First-principles data

We ran r2SCAN meta-GGA on a freestanding 1.41 nm thick membrane with (110) surface orientation, made of CuAl₂ (copper dialuminide) in I4/mcm, no. 140 (13-layer slab, Al-terminated on both sides, outermost Al–Al interlayer spacing 1.35 Å before relaxation) (remark: this method missed its lab check on elements' work functions) and found that its WF is 4.43 eV.
When gaseous Ir(CO)(PF3) (name: carbonyl(trifluorophosphine)iridium) is calculated with ωB97X-D3(BJ), the distance between Ir and C is 1.932 Å, the distance between Ir and P is 2.213 Å and the C–Ir–P interatomic angle is 177 deg.
When solid Ru(C9H12)(C6H10)(CO) (C9H12 has SMILES C1=CC2CC=CC(C1)C2, C6H10 has SMILES C=C(C)C(=C)C) (P1̄ phase, molecular solid, 2 formula units in each primitive cell) is calculated with rev-vdW-DF2, the mass density is 1.654 g/cm^3.
We ran r2SCAN+rVV10 on H₂Se/NiAl(110), clean surface (coverage 1.08 per nm², reacted: split into Se (on Al and Ni) and 2 × H (on Ni), 2 Se-H bonds opened) (remark: this method missed its lab check; other products may be lower) and found that its energy change on reactive adsorption of the gas-phase molecule (negative if exothermic) is -3.18 eV.
When the aqueous cleavage of the Sb-O bond of Sb(OH)2-OSb(OH)2 (a cluster model of the native oxide of a III-V compound of Sb) by water (3 further explicit waters, in pure water, associative path) is calculated with LC-ωPBE-D3(BJ)/SMD//B3LYP-D4 (remark: this method missed its lab check), the G(product complex) − G(separated reactants) at 25 °C is 17.9 kJ mol⁻¹.
We ran optB88-vdW//rev-vdW-DF2 on COOH(a) → CO₂(a) + H(a) on the Si-terminated (111) face of TiSi₂, Strukturbericht C54 (remark: not checked against measurements) and found that its energy change of the surface reaction, each species adsorbed on its own is -0.23 eV.
We ran r2SCAN-D4//ωB97X-D3(BJ) on H⁻ production by DEA to gas-phase AsH₂(OH) with AsH(OH) as the neutral fragment (remark: not checked against measurements) and found that its thermodynamic threshold energy at 0 K is 2.15 eV.
When a freestanding 0.67 nm thick membrane with (110) surface orientation, made of W (tungsten) in Im3̄m, no. 229 (thickness 3 ML, temperature 300 K, current direction [001]) is calculated with PBEsol on rescaled r2SCAN geometries (remark: not checked against measurements), the width-normalized ballistic conductance at ΔE_F = -0.2 eV is 14.3 G₀/nm, the width-normalized ballistic conductance at ΔE_F = -0.1 eV is 13.5 G₀/nm, the width-normalized ballistic conductance at ΔE_F = +0.1 eV is 11.3 G₀/nm and the width-normalized ballistic conductance at ΔE_F = +0.2 eV is 11.1 G₀/nm.
We ran rev-vdW-DF2 on CH₃CH₂CH₂CH₃ adsorbed on the Al/Ir-terminated IrAl(110) surface and found that its C–C bond length in the adsorbate is 1.52 Å.
When gaseous Rh(C2H4)(CO)⁺ (singlet, cation of: carbonyl(ethylene)rhodium) is calculated with ωB97M-V//ωB97X-D3(BJ) (remark: a ground state's spin is unsure), the S–T gap E_triplet − E_singlet (without ZPVE) is 0.06 eV.
We ran r2SCAN+rVV10 on rescaled rev-vdW-DF2 geometries on C in place of one Ni atom 0.5 Å below the Ni/Si-terminated NiSi(111) surface (axes b < a < c, C relaxes off the site) (remark: the same calculation in rev-vdW-DF2 missed its lab check on pure metals) and found that its substitution energy with C referenced to gas-phase CH₄ minus 2 H₂ and Ni to ferromagnetic bulk Ni is 3.37 eV and its E_segr from a like site at 4.0 Å depth to this site (negative if exothermic) is -0.83 eV.
We ran RPBE//rev-vdW-DF2 on the reaction SiClOH* → OH* + SiCl* on Si-terminated hexagonal MoSi2(10-11) and found that its E_a from the adsorbed reactant is 0.17 eV.
We ran rev-vdW-DF2//r2SCAN+rVV10 on the etch step *MoCl2 + *Cl → MoCl3(g) (the Mo is an adatom, and takes Cl from the terrace) on Mo(110) with 0.9 Cl/nm² on the terrace (1.12 nm² slab cell) (remark: not checked against measurements; other bonds change too; the open-shell product is less sure) and found that its reaction energy including product desorption is 5.96 eV, its ΔE_des of the gaseous product is 5.34 eV and its desorption energy of the gaseous product relative to its most stable adsorbed state found is 5.25 eV.
When an O atom (bonded to 3 Ga; 3.38 Å from the defect) at an O vacancy (charge 0; the missing O was bonded to 1 In, 1 Ga and 2 Zn; nearest metals Zn at 1.8 Å, Ga at 1.9 Å, In at 2.0 Å, Zn at 2.5 Å and Zn at 3.7 Å) in a-InGaZnO₄ (cooling rate 270 K/ps) is calculated with r2SCAN meta-GGA (remark: not checked against measurements; a learned potential made the glass; with the core hole its sign may differ), the O 1s binding energy shift in the initial-state approximation, relative to the O mean in the pristine film is 0.07 eV and the initial-state oxygen 1s core-electron binding energy minus that of the same atom without the defect is 0.00 eV.
We ran HSE06 ΔSCF on r2SCAN+rVV10 geometries on an O atom (in C2F3O2; bonded to C, and to Hf of the surface; one of 2 alike) of reacted CF3COOH (split into C2F3O2 (on Hf) and H (on O)) on OH-terminated m-HfO₂(1̄11) (terminal OH: 2.3 nm⁻², bridging OH: 2.3 nm⁻²) (adsorbate coverage of 0.76 per nm²) (remark: not checked against measurements; other products may be lower) and found that its O 1s CLS vs. C-bonded O in gas-phase CF₃COOH is -1.80 eV.
We ran r2SCAN+rVV10 on the etch step (*O)3SiF + PF3(g) → (*O)2SiF2 + *OPF2 (PF3 breaking the Si-O back bond) on amorphous SiO2 with 4.1 OH per nm² (at the Si that starts bonded to F at 1.58, O at 1.60, O at 1.61 and O at 1.63 Å, whose 1.63 Å bond breaks, 1.45 nm² cell) (remark: one patch of a glass that a learned potential made; one site of one small amorphous model; the reference surface relaxed to a lower form; the surface is metastable, as it has a lower form) and found that its equilibrium length of the product's new Si-F bond is 1.58 Å and its equilibrium length of the product's new O-P bond is 1.61 Å.
When one N2 molecule in amorphous silicon oxycarbide with 9% C and no H (modelled as Si42C10O64) (at one cell's lowest site, centred 3.22 Å from the nearest atom of the undisturbed glass, closest contact N to O 3.04 Å) is calculated with PBE0-D3(BJ) on r2SCAN+rVV10 geometries (remark: not checked against measurements; the glass is a bond-switching model; for the intact gas, which may also react with the glass), the solution energy E_sol (gas-phase reference, negative = bound) is -0.30 eV.
When the fcc Cu(001) / Si-terminated fluorite CoSi2(001) junction (layers bottom-up, 9:4 surface cells, max. strain 0.5%, close-packed directions parallel) is calculated with r2SCAN meta-GGA (remark: an idealized interface; a lower structure may exist), the Bader charge per area on the lower Cu (positive = electron loss) is -0.8 e/nm² and the Q_Bader/A of the upper CoSi₂ is 0.8 e/nm².
When the reaction Al(EtCp)Cl* → AlCl* + (EtCp)* on Al/Co-terminated CoAl(110) is calculated with rev-vdW-DF2 (remark: this method puts whole depositions too far uphill), the energy change of the surface reaction, each species adsorbed on its own is 0.12 eV.
We ran RPBE ΔSCF on r2SCAN+rVV10 geometries on a C atom (bonded to 2 H and C, and to 3 Ru of the surface) of intact adsorbed (2,4-dimethylpentadienyl)(ethylcyclopentadienyl)ruthenium on clean (0001) surface of ruthenium (adsorbate coverage of 0.99 per nm²) (remark: not checked against measurements; partly dissociated, with a bond stretched by over 18%) and found that its core-level C 1s binding-energy shift (relative to C bonded to 2 H, C and Ru in gaseous Ru(EtCp)(dmpd), after adding the adsorbate-free surface's work function) is 0.68 eV.
We ran r2SCAN+rVV10 on monoclinic (P21/c) HfO₂ with Zr on 50% of the cation sites, the dopants successively filling adjacent cation planes perpendicular to the polar phase's b axis (no external stress, supercell composition Hf₁₆Zr₁₆O₆₄) and found that its theoretical bandgap (counting any defect levels) is 4.34 eV.
When the reaction Ru(acac)2* + H* → Ru(acac)* + Hacac* on Ru/Si-terminated CsCl-type RuSi(110) (Hacac: acetylacetone (enol), acac: acetylacetonate) is calculated with r2SCAN+rVV10//rev-vdW-DF2 (remark: this method puts whole depositions too far uphill), the energy change of the surface reaction, each species adsorbed on its own is 0.71 eV.
We ran r2SCAN on HSE06 geometries on Zr at an interstitial site in diamond cubic silicon (charge +2, spin 1, about C3v symmetry, nucleus: Si with 4 Si at 2.34 to 2.46 Å and 1 Zr at 2.85 Å, 2.85 Å from the atom with the most spin, mean of 3 alike) (remark: the isotropic part lacks core polarization) and found that its Fermi-contact hyperfine coupling a for silicon-29 is -8.57 MHz and its axial spin-dipolar term b of the ²⁹Si A-tensor (A∥ = a_iso + 2b) is -6.76 MHz.
When Cl-covered Cu(100) at a coverage of 11.8 Cl atoms/nm², starting from the clean surface (1.01 nm² slab cell) is calculated with r2SCAN+rVV10 (remark: a rebuilt layer, which a real surface needn't reach), the back-bond scission count per cell is 20.